| crystal | space group | functional | remark | formation energy referenced to the P3m1 phases of Al2NP and Ga2NP [meV/atom] |
|---|---|---|---|---|
| trigonal AlGaNP | P3m1 | r2SCAN+D3(BJ)-ATM | doubtful: the cell and its end members may not have kept one structure | 62.17 |